First-principles data

| Formula | Symmetry | Method | Average of the 4 shortest interatomic distances from the Os site [Å] |
|---|---|---|---|
| Rb4OsO4 | C2/m | r2SCAN meta-GGA | 1.906 |